Simulation summary

Compound & Space group & Case & Theory & Remark & Result \\
\hline
Ca1 F5 V1 & No. 15 & oxygen dopant on a fluorine site (site 3 of 3), 1 in 20 & r²SCAN & - & total magnetic moment per cell 7 μB; largest atomic spin magnetic moment 1.620 μB \\
BaV2O6 (barium metavanadate) & No. 12 & phosphorus dopant on an oxygen site (site 2 of 3), 1 in 36 & GGA-PBEsol & - & calculated maximum gap around the Fermi energy 0.911 eV; calculated ε(lowest unoccupied) − ε(highest occupied) 0.911 eV \\
double perovskite La2NiRuO6 & - & - & HISS & - & largest atomic spin magnetic moment 1.762 μB \\
Cd3Zn3SeTe5 & P1 & Ag substituting for Cd (site 2 of 3), 1 in 6 & DFT-LDA & doubtful: it includes the strain energy of another functional's geometry & energy of substitution 1.2 eV \\